Simulation summary

formula  space group  case  functional  result
K3GeSe3  C2/m, no. 12  -  r2SCAN  mean distance from Ge to its 4 nearest neighbours 2.395 Å
Ba2AgCu  P4/mmm  -  r2SCAN  resistivity from phonons at 300 K (in the basal plane) 35.31 μΩ cm; resistivity from phonons at 300 K (along c) 42.19 μΩ cm; electron-phonon coupling constant λ 0.693; electrons' mean free path at 300 K 3.799 nm
gray As  R-3m, no. 166  -1% uniaxial strain parallel to [11-20]  LDA  density of states within about 0.2 eV of the Fermi level 0.058 states/eV per atom; energy relative to the unstrained cell 0.787 meV/atom; uniaxial stress, positive in tension -1.133 GPa
Mg4Ra2Se5S  C2, no. 5  -  HSE06  energy of formation -1.66 eV per atom